Simulation summary

| compound | symmetry | method | result | measured |
|---|---|---|---|---|
| Al4Li2MgTe8 | P-4, tetragonal | HSE06 | theoretical min. direct gap 2.74 eV; theoretical band gap with SOC 2.48 eV | - |
| 9R-silicon carbide | R3m, rhombohedral | HSE06 | theoretical min. direct gap 4.45 eV; mass density 3.24 g/cm^3; energy above the convex hull of competing phases -236 meV/atom | SiC (2H wurtzite, P63mc): density 3.2 g/cm³ (single crystal, X-ray density, X-ray diffraction); SiC (cubic, F-43m): smallest direct gap 6.0 eV (300 K) |
| As3Ba2La3S2 | I4/mmm, tetragonal | r2SCAN+rVV10 | theoretical min. direct gap 0.29 eV | - |
| Ba2BrP7 | P21/m, monoclinic | HSE06 | theoretical min. direct gap 2.65 eV | - |